First-principles data

With G0W0 from r²SCAN, we obtain for InO(NO3) (Pcca, no. 54) a calculated electronic energy gap Eg in the G0W0 approximation of 4.39 eV.
Calculations on KNaTiGeO5 (P1, no. 1) with derived from HSE06, and from the study of self-trapping (r²SCAN, with the carrier's self-interaction removed), with any spin-orbit correction yield a calculated band gap (including any spin-orbit correction) minus the self-trapped electron level depth of 3.00 eV.